Calculated properties

Q: What does r2SCAN meta-GGA give for an O atom (bonded to 1 In, 1 Ga and 1 Zn; 3.42 Å from the defect) at interstitial H (charge -1; as a hydroxyl; nearest metals Zn at 2.4 Å, Ga at 2.5 Å, In at 2.5 Å, In at 2.8 Å and Ga at 3.2 Å) in amorphous InGaZnO4 of low density (5.53 g/cm³) (remark: such values missed their lab check; a learned potential made the glass; metals trap two of the electrons, and in HSE06 such forms are almost never as stable as charge +1; includes a lasting rearrangement of the glass)?
A: The quadrupole coupling C_Q of ¹⁷O is -4.90 MHz and the field-gradient asymmetry η is 0.87.